Computed values

| Crystal | System | Method | Remark | K→H conduction valley energy at fraction 0.25 relative to the conduction band edge (undoped host) [eV] | Δ(E_valley − E_CBM) on doping for the conduction valley at fraction 0.25 from K toward H [eV] | Depth of the K hole valley below the top of the valence band in the undoped host [eV] | Change on doping of the energy by which the K valence valley sits below EV [eV] |
|---|---|---|---|---|---|---|---|
| 2H-WSe2 (P63/mmc) doped on the Se site to Br/(Br + Se) = 6.25% (2.0×10²¹ cm⁻³) | layered bulk crystal, periodic neutral dopants, pristine r2SCAN+rVV10 cell, no SOC | HSE06 on r2SCAN+rVV10 geometries | not checked against measurements | 0.259 | 0.324 | 0.192 | -0.049 |